DFT results

At the r2SCAN level, a Zn atom (with a share of the trapped electrons; neighbours O at 1.90, 2.03 and 2.09 Å; nearest metal Zn at 2.43 Å; 2.95 Å from the defect) at interstitial H (charge -1; as a hydroxyl; nearest metals Zn at 2.5 Å, Zn at 2.5 Å, In at 2.7 Å, In at 2.9 Å and Zn at 3.0 Å) in In-Zn-O in the amorphous phase (In:Zn at. ratio 1:2) (remark: a learned potential made the glass; it may ionize in a larger cell; metals trap two of the electrons, and in HSE06 such forms are almost never as stable as charge +1; includes a lasting rearrangement of the glass) shows a number of s electrons gained within the atom's sphere on introducing the defect of 0.07. At the r2SCAN level, a Ga atom (with a share of the trapped electrons; neighbours O at 1.87, 1.87 and 1.88 Å; nearest metal Ga at 2.44 Å; 1.56 Å from the defect) at an O vacancy (charge 0; the missing O was bonded to 2 Ga and 1 Zn; nearest metals Ga at 1.6 Å, Ga at 1.7 Å, Zn at 2.7 Å, Ga at 3.4 Å and Zn at 3.5 Å) in amorphous In-Ga-Zn oxide (In:Ga:Zn = 2:3:1) (remark: a learned potential made the glass) shows a number of s electrons gained within the atom's sphere on introducing the defect of 0.07. At the r2SCAN level, a Zn atom (with a share of the trapped electrons; neighbours O at 1.98, 2.01 and 2.16 Å; nearest metal Zn at 2.55 Å; 1.67 Å from the defect) at an O vacancy (charge 0; the missing O was bonded to 1 In, 1 Ga and 2 Zn; nearest metals Zn at 1.6 Å, Zn at 1.7 Å, In at 2.2 Å, Ga at 2.4 Å and Zn at 2.8 Å) in amorphous In-Ga-Zn oxide (In:Ga:Zn = 1:3:6) (remark: a learned potential made the glass) shows a number of s electrons gained within the atom's sphere on introducing the defect of 0.07. At the r2SCAN level, an In atom (with a share of the trapped electrons; neighbours O at 2.08, 2.08 and 2.15 Å; nearest metal In at 2.97 Å; 2.36 Å from the defect) at an O vacancy holding one H (charge -1; as H on metal; the missing O was bonded to 4 In; nearest metals In at 1.7 Å, In at 2.4 Å, In at 2.4 Å, In at 2.8 Å and Zn at 3.4 Å) in In-Zn-O in the amorphous phase (In:Zn at. ratio 5:1) (remark: a learned potential made the glass; metals trap two of the electrons, and in HSE06 such forms are almost never as stable as charge +1) shows a number of s electrons gained within the atom's sphere on introducing the defect of 0.13. According to r2SCAN, an In atom (with a share of the trapped electrons; neighbours O at 2.13, 2.19 and 2.21 Å; nearest metal Ga at 2.80 Å; 4.32 Å from the defect) at interstitial H (charge -1; as a hydroxyl; nearest metals Ga at 2.3 Å, Zn at 2.6 Å, Ga at 2.6 Å, In at 2.8 Å and Zn at 2.9 Å) in a-InGaZnO (In:Ga:Zn = 1:4:1) (remark: a learned potential made the glass; metals trap two of the electrons, and in HSE06 such forms are almost never as stable as charge +1; includes a lasting rearrangement of the glass) has a number of s electrons gained within the atom's sphere on introducing the defect of 0.22. According to r2SCAN, a Ga atom (with a share of the trapped electrons; neighbours O at 1.90, 1.91 and 1.96 Å; nearest metal Zn at 2.43 Å; 1.75 Å from the defect) at an O vacancy with one H 3.9 Å away (charge -1; as H on metal; the missing O was bonded to 2 Ga and 1 Zn; the metals nearest to the vacant site are Zn at 1.2 Å, Ga at 1.8 Å, Ga at 2.2 Å, Zn at 3.1 Å and Zn at 3.6 Å) in a-InGaZnO (In:Ga:Zn = 1:3:2) (remark: a learned potential made the glass; metals trap two of the electrons, and in HSE06 such forms are almost never as stable as charge +1; includes a lasting rearrangement of the glass) has a number of s electrons gained within the atom's sphere on introducing the defect of 0.13.